Computed values

Compound & Case & Theory & Remark & Lowest-formation-energy charge state across the whole amorphous InGaZn4O7 band gap [e] \\
\hline
O-vacancy defect near the interface of an amorphous HfO2 film on amorphous InGaZn4O7 & 1.8 Å into the amorphous HfO2 from interface 1 & HISS & one site in one model; shallow levels aren't counted; the defect moves or rebonds away from this site; a lower structure may be missing & 2 \\
Zn vacancy with added 2 H near the interface of amorphous Al2O3 on amorphous InGaZn4O7 & 2.4 Å into the amorphous InGaZn4O7 from interface 1 & r²SCAN & one site in one model; shallow levels aren't counted & 0.00 \\